compound	system	functional	remark	Zn 1s XPS binding energy shift (initial-state approximation) referenced to the mean of all Zn sites in the defect-free film [eV]	initial-state zinc 1s core-electron binding energy minus that of the same atom without the defect [eV]
amorphous InGaZnO₄	Zn atom (bonded to 4 O; 3.01 Å from the defect) at an O vacancy holding two H (charge 0; as one H on metal and a hydroxyl; the missing O was bonded to 3 In; nearest metals In at 2.0 Å, In at 2.1 Å, In at 2.3 Å, Zn at 3.0 Å and Zn at 3.2 Å)	DFT-r2SCAN	not checked against measurements; a learned potential made the glass; it may ionize in a larger cell; includes a lasting rearrangement of the glass; with the core hole its sign may differ	-0.07	-0.15